Calculated properties

Calculations on a layer of SiH3 adsorbed on the silicon-terminated (021) face of C49-TiSi2 (indexed with a < c < b) (supercell area of 1.36 nm²) with r²SCAN+rVV10//rev-vdW-DF2 (remark: not checked against measurements; the surface itself rearranges) yield an adlayer formation energy per adsorbate at 8.1/nm², with gaseous SiH4 and H2 as reference states of -0.39 eV.

With optB88-vdW//rev-vdW-DF2, we obtain for an overlayer of Br atoms on hexagonal MoSi2(10-11) (Si termination) (supercell area of 1.07 nm²) (remark: not checked against measurements; the surface itself rearranges; may be far too high, as forms that rebuild the surface were set aside) an adlayer formation energy per adsorbate at 11.2/nm², with gas-phase Br2 as the reference state of -1.13 eV.

With optB88-vdW//rev-vdW-DF2, we obtain for an adlayer of C2H5 on Al/Co-terminated CoAl(110) (0.91 nm² cell) (remark: not checked against measurements) an adlayer formation energy per adsorbate at 7.7/nm², with gaseous CH4 and H2 as reference states of 1.50 eV and an adlayer formation energy per adsorbate at 8.8/nm², with gaseous CH4 and H2 as reference states of 1.73 eV.

With r²SCAN+rVV10//rev-vdW-DF2, we obtain for NH* on Al/Sc-terminated Al3Sc(111) (supercell area of 1.16 nm²) (remark: not checked against measurements; the surface itself rearranges) an adlayer formation energy per adsorbate at 13.8/nm², with gaseous NH3 and H2 as reference states of -1.13 eV.

With optB88-vdW//rev-vdW-DF2, we obtain for an adlayer of atomic Br on Al-terminated Al3Ti(110) (1.4 nm² cell) (remark: not checked against measurements; the surface itself rearranges; may be far too high, as forms that rebuild the surface were set aside) an adlayer formation energy per adsorbate at 8.6/nm², with gas-phase Br2 as the reference state of -1.83 eV and an adlayer formation energy per adsorbate at 10.0/nm², with gas-phase Br2 as the reference state of -1.69 eV.

Calculations on Pt(111) slab with a BH adsorbate layer (supercell area of 1.29 nm²) with RPBE//rev-vdW-DF2 (remark: the surface itself rearranges; at best metastable in rev-vdW-DF2) yield an adlayer formation energy per adsorbate at 21.8/nm², with gaseous BH3 and H2 as reference states of -0.83 eV and an adlayer formation energy per adsorbate at 22.5/nm², with gaseous BH3 and H2 as reference states of -0.80 eV.

With RPBE//rev-vdW-DF2, we obtain for an adsorbed CH3CH(CH3)O layer on the Si-terminated (210) surface of TiSi (lattice constants b < c < a) (supercell area of 0.97 nm²) (remark: not checked against measurements; the surface itself rearranges; at best metastable in rev-vdW-DF2; a forced packing, past saturation) an average formation energy per adsorbate at a coverage of 7.2 nm⁻², relative to gas-phase CH4, H2O and H2 of 3.96 eV.

With rev-vdW-DF2, we obtain for Ir(211) slab with a CHC adsorbate layer (supercell area of 1.09 nm²) an adlayer formation energy per adsorbate at 8.2/nm², with gaseous CH4 and H2 as reference states of 2.58 eV and an adlayer formation energy per adsorbate at 9.1/nm², with gaseous CH4 and H2 as reference states of 2.73 eV.

Calculations on an adlayer of acac on Ru(10-11) (0.93 nm² cell, acac: acetylacetonate) with rev-vdW-DF2 (remark: not checked against measurements; at best metastable in rev-vdW-DF2; a forced packing, past saturation) yield an average formation energy per adsorbate at a coverage of 5.4 nm⁻², relative to gas-phase CH4, H2O and H2 of 5.25 eV.

Calculations on atomic nitrogen on Al-terminated gamma-TiAl(110) (supercell area of 1.37 nm²) with optB88-vdW//rev-vdW-DF2 (remark: not checked against measurements; the surface itself rearranges; lies above a mixture of thinner and denser layers in rev-vdW-DF2) yield an adlayer formation energy per adsorbate at 6.6/nm², with gas-phase N2 as the reference state of -1.86 eV and an adlayer formation energy per adsorbate at 8.8/nm², with gas-phase N2 as the reference state of -1.76 eV.

With optB88-vdW//rev-vdW-DF2, we obtain for an adlayer of dmap on Si-terminated NiSi2(111) (1.54 nm² cell, dmap: 1-dimethylamino-2-propoxide) (remark: not checked against measurements) a mean formation energy per adsorbate at 4.6 per nm², referenced to CH4(g), H2O(g), NH3(g) and H2(g) of 3.33 eV.

With r²SCAN+rVV10//rev-vdW-DF2, we obtain for an adsorbed layer of CH3O on Si-terminated CoSi2(111) (supercell area of 1.12 nm²) (remark: not checked against measurements; the surface itself rearranges; the thin slab's top layer has slid) an average formation energy per adsorbate at a coverage of 6.3 nm⁻², relative to gas-phase CH4, H2O and H2 of 0.00 eV, an average formation energy per adsorbate at a coverage of 8.1 nm⁻², relative to gas-phase CH4, H2O and H2 of 0.02 eV, an average formation energy per adsorbate at a coverage of 9.0 nm⁻², relative to gas-phase CH4, H2O and H2 of 0.19 eV and an average formation energy per adsorbate at a coverage of 9.9 nm⁻², relative to gas-phase CH4, H2O and H2 of 0.32 eV.

With RPBE//rev-vdW-DF2, we obtain for Rh(111) slab with a NH2 adsorbate layer (supercell area of 1.01 nm²) (remark: the surface itself rearranges; at best metastable in rev-vdW-DF2; a forced packing, past saturation; lies above a mixture of thinner and denser layers in rev-vdW-DF2) an adlayer formation energy per adsorbate at 13.9/nm², with gaseous NH3 and H2 as reference states of 1.12 eV.

Calculations on an atomic nitrogen overlayer on ZrSi2(021) (Si termination, c < a < b) (supercell area of 0.92 nm²) with optB88-vdW//rev-vdW-DF2 (remark: not checked against measurements; the surface itself rearranges) yield an adlayer formation energy per adsorbate at 17.5/nm², with gas-phase N2 as the reference state of -1.16 eV and an adlayer formation energy per adsorbate at 18.6/nm², with gas-phase N2 as the reference state of -1.15 eV.

Calculations on an adlayer of atomic Si on Mo(111) (1.2 nm² cell) with RPBE//rev-vdW-DF2 yield an adlayer formation energy per adsorbate at 17.5/nm², with gaseous SiH4 and H2 as reference states of -0.65 eV.

Calculations on an adlayer of CHC on Ni/Si-terminated NiSi(111) (1.16 nm² cell) with rev-vdW-DF2 (remark: not checked against measurements; the surface itself rearranges; lies above a mixture of thinner and denser layers in rev-vdW-DF2) yield an adlayer formation energy per adsorbate at 7.8/nm², with gaseous CH4 and H2 as reference states of 3.48 eV.

Calculations on an adlayer of Cp on Ni-terminated δ-Ni2Si(100) (axes b < a < c) (supercell area of 1.05 nm²) with rev-vdW-DF2 (remark: not checked against measurements; at best metastable in rev-vdW-DF2; a forced packing, past saturation) yield an adlayer formation energy per adsorbate at 4.8/nm², with gaseous CH4 and H2 as reference states of 5.81 eV.

With RPBE//rev-vdW-DF2, we obtain for C5H5 adsorbed on the Al/Ir-terminated IrAl(110) surface (supercell area of 1.02 nm²) (remark: not checked against measurements; a forced packing, past saturation) an adlayer formation energy per adsorbate at 4.9/nm², with gaseous CH4 and H2 as reference states of 7.74 eV.

Calculations on an adsorbed layer of CH on Si-terminated Mo5Si3(110) (supercell area of 1.01 nm²) with r²SCAN+rVV10//rev-vdW-DF2 (remark: not checked against measurements) yield an adlayer formation energy per adsorbate at 1.0/nm², with gaseous CH4 and H2 as reference states of 1.03 eV, an adlayer formation energy per adsorbate at 4.0/nm², with gaseous CH4 and H2 as reference states of 1.06 eV, an adlayer formation energy per adsorbate at 6.0/nm², with gaseous CH4 and H2 as reference states of 1.10 eV and an adlayer formation energy per adsorbate at 8.0/nm², with gaseous CH4 and H2 as reference states of 1.27 eV.

Calculations on B-covered Ni(111) surface (atomic B adlayer) (supercell area of 0.85 nm²) with r²SCAN+rVV10//rev-vdW-DF2 (remark: not checked against measurements; the surface itself rearranges; may be far too high, as forms that rebuild the surface were set aside; the thin slab's top layer has slid) yield an adlayer formation energy per adsorbate at 15.3/nm², with gaseous BH3 and H2 as reference states of -1.17 eV.

With r²SCAN+rVV10//rev-vdW-DF2, we obtain for surface-bound CH3C on the Al-terminated (001) plane of theta-phase CuAl2 (supercell area of 1.46 nm²) (remark: not checked against measurements; the surface itself rearranges) an adlayer formation energy per adsorbate at 5.5/nm², with gaseous CH4 and H2 as reference states of 1.60 eV, an adlayer formation energy per adsorbate at 6.8/nm², with gaseous CH4 and H2 as reference states of 1.87 eV, an adlayer formation energy per adsorbate at 8.2/nm², with gaseous CH4 and H2 as reference states of 2.03 eV, an adlayer formation energy per adsorbate at 8.9/nm², with gaseous CH4 and H2 as reference states of 2.22 eV, an adlayer formation energy per adsorbate at 9.6/nm², with gaseous CH4 and H2 as reference states of 2.41 eV and an adlayer formation energy per adsorbate at 10.9/nm², with gaseous CH4 and H2 as reference states of 2.67 eV.

With optB88-vdW//rev-vdW-DF2, we obtain for NiAl(100)-Al surface carrying an atomic C adlayer (supercell area of 1.0 nm²) (remark: not checked against measurements; the surface itself rearranges; at best metastable in rev-vdW-DF2) an adlayer formation energy per adsorbate at 10.0/nm², with gaseous CH4 and H2 as reference states of 1.80 eV.

With rev-vdW-DF2, we obtain for Mo3Si(110)-Si surface carrying an atomic I adlayer (supercell area of 1.35 nm²) (remark: not checked against measurements; lies above a mixture of thinner and denser layers in rev-vdW-DF2) an adlayer formation energy per adsorbate at 2.2/nm², with gas-phase I2 as the reference state of -1.46 eV, an adlayer formation energy per adsorbate at 3.0/nm², with gas-phase I2 as the reference state of -1.47 eV and an adlayer formation energy per adsorbate at 3.7/nm², with gas-phase I2 as the reference state of -1.48 eV.

With r²SCAN+rVV10//rev-vdW-DF2, we obtain for SiH3 on Si-terminated t-WSi2(112) (supercell area of 1.24 nm²) (remark: not checked against measurements; the surface itself rearranges) an adlayer formation energy per adsorbate at 8.0/nm², with gaseous SiH4 and H2 as reference states of -0.42 eV.

With r²SCAN+rVV10//rev-vdW-DF2, we obtain for NH2* on Co/Si-terminated CoSi(100) (supercell area of 1.17 nm²) (remark: not checked against measurements; the surface itself rearranges; the energy of spin polarization is rev-vdW-DF2's; the slab's lower magnetic state isn't used) an adlayer formation energy per adsorbate at 11.9/nm², with gaseous NH3 and H2 as reference states of -0.22 eV and an adlayer formation energy per adsorbate at 15.4/nm², with gaseous NH3 and H2 as reference states of 0.21 eV.

With optB88-vdW//rev-vdW-DF2, we obtain for an adlayer of acac on Sc/Si-terminated ScSi(010) (axes c < a < b) (1.16 nm² cell, acac: acetylacetonate) (remark: not checked against measurements; the program warned about an electronic state; may be far too high, as forms that rebuild the surface were set aside) an average formation energy per adsorbate at a coverage of 4.3 nm⁻², relative to gas-phase CH4, H2O and H2 of 2.55 eV.

Calculations on an adlayer of atomic I on Si-terminated PtSi(011) (axes b < a < c) (1.58 nm² cell) with RPBE//rev-vdW-DF2 (remark: not checked against measurements; at best metastable in rev-vdW-DF2; lies above a mixture of thinner and denser layers in rev-vdW-DF2) yield an adlayer formation energy per adsorbate at 8.2/nm², with gas-phase I2 as the reference state of -0.42 eV.

With r²SCAN+rVV10//rev-vdW-DF2, we obtain for an adlayer of atomic I on Mo/N-terminated β-Mo2N(001) (1.08 nm² cell) (remark: not checked against measurements) an adlayer formation energy per adsorbate at 0.9/nm², with gas-phase I2 as the reference state of -2.93 eV, an adlayer formation energy per adsorbate at 1.9/nm², with gas-phase I2 as the reference state of -2.93 eV, an adlayer formation energy per adsorbate at 2.8/nm², with gas-phase I2 as the reference state of -2.85 eV, an adlayer formation energy per adsorbate at 3.7/nm², with gas-phase I2 as the reference state of -2.79 eV, an adlayer formation energy per adsorbate at 4.6/nm², with gas-phase I2 as the reference state of -2.74 eV and an adlayer formation energy per adsorbate at 5.6/nm², with gas-phase I2 as the reference state of -2.71 eV.

Calculations on an adsorbed layer of N(CH3)2 on Si-terminated TaSi2(10-12) (supercell area of 1.53 nm²) with rev-vdW-DF2 (remark: not checked against measurements; the surface itself rearranges; a forced packing, past saturation) yield an average formation energy per adsorbate at a coverage of 6.5 nm⁻², relative to gas-phase CH4, NH3 and H2 of 1.87 eV.

Calculations on an atomic nitrogen overlayer on the silicon-terminated (210) face of HfSi (unit cell with b < c < a) (supercell area of 1.07 nm²) with rev-vdW-DF2 (remark: not checked against measurements) yield an adlayer formation energy per adsorbate at 0.9/nm², with gas-phase N2 as the reference state of -1.34 eV, an adlayer formation energy per adsorbate at 3.7/nm², with gas-phase N2 as the reference state of -1.31 eV, an adlayer formation energy per adsorbate at 5.6/nm², with gas-phase N2 as the reference state of -1.27 eV and an adlayer formation energy per adsorbate at 7.5/nm², with gas-phase N2 as the reference state of -1.25 eV.

With r²SCAN+rVV10//rev-vdW-DF2, we obtain for adsorbed layer of Cl atoms on Hf/N-terminated HfN(100) (supercell area of 1.03 nm²) (remark: not checked against measurements; the program warned about an electronic state) an adlayer formation energy per adsorbate at 1.0/nm², with gas-phase Cl2 as the reference state of -3.77 eV, an adlayer formation energy per adsorbate at 1.9/nm², with gas-phase Cl2 as the reference state of -3.71 eV, an adlayer formation energy per adsorbate at 3.9/nm², with gas-phase Cl2 as the reference state of -3.62 eV, an adlayer formation energy per adsorbate at 4.9/nm², with gas-phase Cl2 as the reference state of -3.59 eV, an adlayer formation energy per adsorbate at 6.8/nm², with gas-phase Cl2 as the reference state of -3.41 eV and an adlayer formation energy per adsorbate at 7.8/nm², with gas-phase Cl2 as the reference state of -3.38 eV.

With r²SCAN+rVV10//rev-vdW-DF2, we obtain for RuAl(100)-Al surface carrying an atomic Ru adlayer (supercell area of 1.07 nm²) (remark: not checked against measurements; lies above a mixture of thinner and denser layers in rev-vdW-DF2) a mean energy of formation per adsorbate from Ru(s) at 18.6 per nm² of 0.62 eV.